tetragonal hafnium zirconium oxide Hf3ZrO8 (I-42m), -1% biaxial strain in the (001) plane
functional: r²SCAN
remark: doubtful
direction-averaged hole mass mh (harmonic mean): 1.329 m_e

GaBN2 (P-4m2)
functional: MACE-MPA-0 (machine-learned potential)
elastic constant C44: 179.6 GPa
Poisson's ratio νH in the Hill approximation: 0.248
Vickers hardness predicted by an empirical model: 21.34 GPa
isotropic aggregate VP: 8.909 km/s
transverse wave speed cT in a polycrystalline solid: 5.155 km/s
Debye temperature from elastic constants: 835.6 K